Q: What does vdW-DF3-opt1 give for PbSnSSe (Cm, #8)?
A: The V/N is 25.9 Å³/atom.

Q: What does HLE16 give for LiCaBi (P63mc, #186)?
A: The orientationally averaged electronic relative permittivity ε_r,∞ is 6.899 and the n_avg (long-wavelength limit, mean over directions) is 2.627.

Task: estimate the PBEsol result for D022 VNi3.
Answer: formation enthalpy -0.27 eV atom⁻¹

Q: What does HSE06 give for Be3ZnSe4 (Amm2, #38)?
A: The calculated band gap E_g is 3.28 eV.

Q: What does PBEsol give for MgCd2HgS4 (I-42m, #121) (+1% biaxial strain in the (001) plane)?
A: The total energy per atom referenced to zero strain is 0.693 meV/atom and the average in-plane stress (σ_xx + σ_yy)/2 (tensile > 0) is 0.454 GPa.

Q: What does HSE06 give for HfZr2Au (P4/mmm, #123) (remark: without LO-TO splitting)?
A: The maximum zone-center phonon frequency (no LO-TO splitting) is 171 cm^-1.

Q: What does vdW-DF3-opt2 give for LaAg2GeSi (I4mm, #107)?
A: The density of states N(E) averaged over approximately E_F ± 0.2 eV is 0.258 states/eV per atom.

Q: What does LDA give for SnTiMoS5Se (Cm) (remark: doubtful: it includes the strain energy of another functional's geometry)?
A: The formation enthalpy is -0.82 eV atom⁻¹.

Task: estimate the r2SCAN result for CaRhAlSi2 (I-4m2, #119).
Answer: calculated band gap E_g 0.00 eV

Q: What does PBEsol give for YPdAs (P-6m2, #187)?
A: The ρ × λ (directional average) is 18.91 10⁻¹⁶ Ω m², the product of resistivity and electron mean free path in the ab plane is 24.41 10⁻¹⁶ Ω m², the ρ_0λ along c is 13.03 10⁻¹⁶ Ω m², the Poisson's ratio (Voigt–Reuss–Hill average) is 0.321, the polycrystalline longitudinal sound velocity is 4.755 km/s and the speed of sound (shear waves, polycrystal) is 2.441 km/s.

Task: estimate the PET-MAD-S 1.6 (machine-learned potential) result for NbIrPb (F-43m, #216).
Answer: V/N 20.8 Å³/atom

Task: estimate the r2SCAN result for Ba2MgF6 (I4/mmm) (+0.75% biaxial strain in the (001) plane).
Answer: V/N 14.9 Å³/atom

Q: What does MS2 give for NaSiH (P21/m) (remark: doubtful: it includes the strain energy of another functional's geometry)?
A: The formation enthalpy is -0.09 eV atom⁻¹.

Q: What does r2SCAN give for Sc4GeO8 (C2/m, #12)?
A: The lattice constant a is 12.19 Å, the lattice parameter b is 3.094 Å, the c-axis lattice parameter is 9.899 Å, the ρ_calc is 4.073 g/cm^3, the average nearest-neighbour interatomic distance is 1.967 Å and the β (conventional cell) is 123.8 °.

Task: estimate the HSE06 result for Sn3NO4F3 (R3, #146) (at 5 GPa) (remark: doubtful: two programs disagree under PBEsol).
Answer: calculated band gap E_g 2.21 eV

Q: What does rVV10 give for TiSn3Te3S5 (Pm, #6) (remark: doubtful: the cell and its end members may not have kept one structure)?
A: The TiSn3S8–TiSn3Te8 mixing energy (P2/m endmembers as reference) is 5.534 meV/atom.

Q: What does r2SCAN give for Ta2RuCN2 (Pm, #6)?
A: The V/N is 11.5 Å³/atom.

Task: estimate the SevenNet-0 (machine-learned potential) result for LiSrCuF6 (P312, #149).
Answer: V/N 13.7 Å³/atom

Q: What does HISS give for SrNiP (P-6m2, #187) (on the lattice of SrPtP) (remark: doubtful)?
A: The magnetic moment per atom is 0.06 Bohr magnetons per atom.

Q: What does r2SCAN+D3(BJ) give for TiNbSe4 (P2/m, #10) (+1% biaxial strain in the (001) plane)?
A: The lattice constant a is 6.144 Å, the lattice parameter b is 3.538 Å, the c-axis lattice parameter is 6.112 Å, the ρ_calc is 5.707 g/cm^3, the average nearest-neighbour interatomic distance is 2.567 Å and the shortest Ti–X distance (X in the first shell) is 2.558 Å.

Task: estimate the r2SCAN+rVV10 result for Ni5SiP (P4/mmm, #123).
Answer: formation enthalpy -0.51 eV atom⁻¹

Q: What does LDA give for WCu2Al (P4mm, #99)?
A: The V/N is 12.7 Å³/atom.

Q: What does RPA@r2SCAN give for Cr2CP2 (R-3m, #166) (remark: doubtful: it includes the strain energy of another functional's geometry)?
A: The formation enthalpy is -0.10 eV atom⁻¹.

Task: estimate the r2SCAN result for Ta3Fe (P4/mmm, #123) (remark: without LO-TO splitting).
Answer: maximum zone-center phonon frequency (no LO-TO splitting) 239 cm^-1